First-principles data

[r2SCAN0] AlIn2GaPAs3 (space group Cm) (remark: doubtful: it includes the strain energy of another functional's geometry): energy of mixing from In3GaPAs3 and Al3GaPAs3 in the P3m1 structure = 3.543 meV/atom